According to DFT-PBEsol, PaV2Si2C (P4/mmm) has a crystal density of 7.93 g/cc, an energy above the convex hull of competing phases of -65 meV atom⁻¹ and a D(EF) of 0.63 per eV per atom. According to DFT-r2SCAN, ZrAu4Al2 (I4/mmm) has a crystal density of 12.65 g/cc, an energy above the convex hull of competing phases of 77 meV atom⁻¹, a cohesive energy of 4.24 eV per atom and a D(EF) of 0.37 per eV per atom.